a-GeSe$_2$, one N2 molecule, saddle point at a single cell's diffusion bottleneck, whose center is 2.51 Å from the closest atom of the guest-free glass, closest contact d(N–Se) = 3.03 Å | r2SCAN+rVV10 (remark: a learned potential made the glass; the top is approximate, as no saddle converged) | QTAIM charge of the molecule -0.07 e | intramolecular bond length 1.113 Å | max. atomic displ. (host atoms) 0.78 Å | distortion energy of the glass matrix 0.38 eV
amorphous SiOₓ with x = 1.75 (modelled as Si40O70), one HF molecule, at one cell's lowest site, centred 2.61 Å from the nearest atom of the undisturbed glass, closest contact H to O 1.67 Å, at rest | r2SCAN+rVV10 (remark: the glass is a bond-switching model) | QTAIM charge of the molecule -0.04 e | intramolecular bond length 0.956 Å | max. atomic displ. (host atoms) 0.08 Å | distortion energy of the glass matrix 0.07 eV
amorphous TiSi2O6, one triplet O2 molecule, at one cell's lowest site, centred 2.61 Å from the nearest atom of the undisturbed glass, closest contact O to Ti 2.57 Å, at rest | r2SCAN+rVV10 (remark: a learned potential made the glass; the search can miss sites where the gas takes an electron or reacts) | QTAIM charge of the molecule -0.03 e | proportion of the isolated molecule's spin that remains localised on it 0.98 | intramolecular bond length 1.224 Å | max. atomic displ. (host atoms) 0.13 Å | distortion energy of the glass matrix 0.05 eV
amorphous GeS2, one Cl2 molecule, at one cell's lowest site, centred 2.84 Å from the nearest atom of the undisturbed glass, closest contact Cl to S 2.61 Å, at rest | r2SCAN+rVV10 (remark: a learned potential made the glass; for the intact gas, which may also react with the glass) | QTAIM charge of the molecule -0.23 e | intramolecular bond length 2.094 Å | max. atomic displ. (host atoms) 0.60 Å | distortion energy of the glass matrix 0.23 eV
a-GeO$_2$, one triplet O2 molecule, lowest-energy interstitial site of one cell, centre 2.76 Å from the nearest pristine host atom, shortest nonbonded contact O···O 2.87 Å, static configuration | r2SCAN+rVV10 (remark: a learned potential made the glass; the search can miss sites where the gas takes an electron or reacts) | QTAIM charge of the molecule -0.01 e | proportion of the isolated molecule's spin that remains localised on it 0.99 | intramolecular bond length 1.223 Å | max. atomic displ. (host atoms) 0.14 Å | distortion energy of the glass matrix 0.01 eV
a-LaAlO$_3$, one H2 molecule, static geometry at the minimum-energy site of one simulation cell, centre 2.34 Å from the closest atom of the guest-free glass, closest contact H···O = 2.10 Å | r2SCAN+rVV10 (remark: a learned potential made the glass) | QTAIM charge of the molecule -0.03 e | intramolecular bond length 0.760 Å | max. atomic displ. (host atoms) 0.21 Å | distortion energy of the glass matrix 0.06 eV